1. Mg3SOSe [Cc]: HSE06 highest zone-centre vibration of the computed cell 523.0 cm⁻¹, energy of mixing from Mg3S2Se and Mg3O2Se in the Cc structure 47.60 meV/atom